Simulation summary

Task: estimate the DFT (PBEsol) result for alpha-LiFeO2-type lithium indium oxide (+2% biaxial strain in the (001) plane, other dimensions held).
Answer: m_e* 0.28 m₀

Q: What does DFT (PBE) give for ordered Ga0.75Al0.25P [P-4m2]?
A: The enthalpy of formation is -0.48 eV per atom.

Q: What does DFT (LDA) give for InAl2P2N [I-4m2]?
A: The mean atomic volume is 17.2 A^3/atom.

Q: What does GW (G0W0@PBE) give for zinc oxide (+1% uniaxial strain along [0001])?
A: The computed E_gap is 1.80 eV.
Experimentally, unstrained ZnO (hexagonal, P63mc) has a band gap of 3.35 eV.